First-principles data

Q: What does r²SCAN+rVV10//rev-vdW-DF2 give for SiClI2* → SiI2* + Cl* on the Si-terminated TaSi2(10-12) surface (remark: not checked against measurements)?
A: The energy change of the surface reaction, each species adsorbed on its own is -0.31 eV.

Task: estimate the r²SCAN+rVV10 result for one H2 molecule in amorphous SiO2 network (at one cell's bottleneck, in a ring of 7 Si and 7 O atoms, centred 2.05 Å from the nearest atom of the undisturbed glass, closest contact H to O 2.40 Å) (remark: a learned potential made the glass).
Answer: jump length across the barrier 5.0 Å, max. net displacement of a matrix atom in the diffusion jump 0.1 Å, barrier height of that single hop above the higher of its two minima, at coarser numerical settings 0.27 eV and single-hop migration barrier from the deeper site (coarser settings) 0.37 eV

Task: estimate the optB88-vdW//r²SCAN+rVV10 result for the reaction Ru(tmm)(CO)3 → Ru(tmm)(CO)2* + CO* (Ru(tmm)(CO)3 = tricarbonyl(trimethylenemethane)ruthenium) at a full inhibitor layer of thiophene (bound by thiophene → C4H4S*; 2.5 per nm²) on bare Ru(0001) (1.57 nm² cell) (remark: not checked against measurements).
Answer: adsorbed-product state energy with respect to the isolated reactants -1.50 eV

Task: estimate the r2SCAN meta-GGA result for Sn-doped antipolar orthorhombic Pbca Hf0.5Zr0.5O2 with 6.25% of the cation sites occupied by Sn (stress-free, one quasi-random Hf15Zr15Sn2O64 cell) (remark: not checked against measurements).
Answer: shortest cell edge in the pseudocubic setting 5.025 Å, intermediate pseudocubic lattice parameter 5.079 Å and longest edge of the pseudocubic cell 5.246 Å